First-principles data

LiUFe4As4 (space group Cmmm)
functional: PET-OMat-S (machine-learned potential)
bulk elastic modulus: 106 GPa

CoTaTiW (space group F-43m, cubic)
functional: GGA-PBEsol
bulk elastic modulus: 224 GPa

MnNi3S4 (space group P-43m)
functional: GAM
bulk elastic modulus: 63 GPa

In2SSe2 (space group Cc, monoclinic)
functional: GGA-PBEsol
bulk elastic modulus: 24 GPa

AgBaGeNaS4 (space group I-4, tetragonal)
functional: GGA-PBEsol
bulk elastic modulus: 43 GPa

Ge2NiSeTe2 (space group I4/mmm, tetragonal)
functional: GGA-PBEsol
remark: not the ground state; doubtful
bulk elastic modulus: 66 GPa

Ti2NbCrC3 (space group Cm)
functional: PET-OMat-S (machine-learned potential)
bulk elastic modulus: 204 GPa

Al5Co4Ru (space group P4/mmm, tetragonal)
functional: r²SCAN
bulk elastic modulus: 201 GPa